Crystal & Symmetry & Case & Method & Remark & Result \\
\hline
BaInAlTe4 & P4/nbm & - & r2SCAN+rVV10 & - & calculated VBM–CBM gap 1.30 eV \\
C40 CrSi2 & P6222 & - & PBEsol+DMFT & - & largest paramagnetic-state d-shell local moment at long times 0.000 Bohr magnetons; max. d-shell μ_inst 1.807 Bohr magnetons \\
V3WCr & C2/m & (001) surface, 11.7 Å film & r2SCAN+rVV10 & doubtful: it includes the strain energy of another functional's geometry & surface energy γ 3.43 J/m^2 \\
rock-salt CaO & Fm-3m & Au substituting for Ca, 1 in 16 & r2SCAN & - & a-axis lattice constant 4.789 Å; average distance from the impurity site to the 6 nearest atoms 2.463 Å; per-atom volume change ΔV/V0 -0.349 % \\